Calculated properties

Crystal, Symmetry, Case, Method, Remark, Heat of formation [eV per atom], observed
Ga3FeN4, P-43m, -, MACE-MPA-0 (machine-learned potential), not the ground state, -0.23, -
Y5PtAu4, "P4/mmm, #123", -, MACE-MPA-0 (machine-learned potential), -, -0.93, -
scheelite-type CaMoO4, I41/a, -, HSE06, -, -2.55, "formation enthalpy = -1546 kJ/mol, or -2.6705 eV/atom (tetragonal, 298 K)"
CdMn2Br6, "C2/m, #12", -, N12, doubtful: it includes the strain energy of another functional's geometry, -0.66, -
Ni2B, "Pnma, #62", -, LDA, doubtful: it includes the strain energy of another functional's geometry, -0.33, "Ni2B (tetragonal, I4/mcm): formation enthalpy = -0.22 eV/atom (298 K)"
In3Ga5C6, "Pm, #6", -, PET-MAD-S 1.6 (machine-learned potential), -, 0.67, -
Sn2Ge6S4Te3Se, "Cm, #8", -, r2SCAN, doubtful: it includes the strain energy of another functional's geometry, -0.13, -
Pb2SSe, "Cm, #8", -, HSE06, doubtful: it includes the strain energy of another functional's geometry, -0.58, -
Tl2WCl4Br2, "C2/m, #12", -, r2SCAN, -, -1.00, -
Nb3Ta2N5, Cm, -, PBEsol, -, -1.35, -
In5As4Sb, "I-4, #82", -, PBEsol, -, -0.18, -
Co2Si-type Pd2Sn, -, -, PBEsol, -, -0.57, -
Al4GaN3As2, "P1, #1", -, PET-OMat-S+D3(BJ) (machine-learned potential), -, -0.72, -
ZnP2, Pna21, -, r2SCAN, -, -0.33, "ZnP2 (phase not stated): formation enthalpy = -101.7 kJ/mol, or -0.3513 eV/atom (298 K)"
PtAgF6, "P-31c, #163", -, PBEsol, -, -1.27, -
SrCaAg, "C2/m, #12", -, PBEsol, -, -0.21, -
Bi2Sb2S3Te3, "P2/m, #10", "freestanding sheet, layer number N = 1", PET-MAD-S 1.6+D3(BJ) (machine-learned potential), -, -0.24, -
RbAlO2, "I-42d, #122", -, r2SCAN, -, -2.79, -
Au2SnSb2, "R-3m, #166", -, MS-B86bl, doubtful: it includes the strain energy of another functional's geometry, -0.12, -
LaLuO3, Pnma, -, LDA, doubtful: it includes the strain energy of another functional's geometry, -3.81, -
SrCa3Cu4, "P3m1, #156", -, r2SCAN, -, -0.09, -
Mn2Pd3, "I4/mmm, #139", -, TM, not the ground state; doubtful: it includes the strain energy of another functional's geometry, -0.20, -
VCoSi, "R-3m, #166", -, r2SCAN, -, -0.16, -
K2NaBP2, C2/m, -, PBEsol, -, -0.36, -